Computed values

Calculations on a Br atom (bonded to Hf, and to Ti of the surface; one of 4 alike) of intact adsorbed HfBr4 on hydroxylated anatase TiO2(001), with 4.7 terminal OH per nm² (coverage 0.78 per nm²) with r2SCAN ΔSCF on r2SCAN+rVV10 geometries (remark: not checked against measurements; the real surface's full reconstruction is left out) yield a Br 3d5/2 XPS chemical shift referenced to the Br atom bonded to Hf in the free HfBr4 molecule of -2.06 eV, an initial-state term of ΔE_B(Br 3d5/2) relative to Br attached to Hf in HfBr4 gas of -0.63 eV and a final-state contribution to the Br 3d5/2 core-level shift relative to Br bonded to Hf in gas-phase HfBr4 of -1.43 eV.